First-principles data

Crystal & Case & Method & Remark & Result \\
\hline
surface reaction AlHI$_{2}$_ads → AlHI_ads + I_ads on RhAl(110), Al/Rh termination & - & optB88-vdW//rev-vdW-DF2 & this method puts whole depositions too far uphill; a bond is so stretched that an adsorbate may be little more than its pieces & reaction energy (each species adsorbed separately) -0.43 eV \\
NH$_{2}$/NH-terminated amorphous Si$_{3}$N$_{4}$ (4.3 NH$_{2}$/nm², 4.3 NH/nm²) & reaction [C6H4N3]* + MoCl5 → Cl* + [C6H4N3]MoCl4 at a full inhibitor layer of benzotriazole (bound by benzotriazole + NH2* → C6H4N3* + NH3; 3.4 per nm²), 1.16 nm² cell & rev-vdW-DF2//r²SCAN+rVV10 & not checked against measurements; its edge-sharing tetrahedra may be unusually reactive; one patch of a glass that a learned potential made; the slab has a lower form & reaction energy (from the separated reactants to the adsorbed products) -0.23 eV; reaction energy (from the separated reactants to the separated products) 0.48 eV \\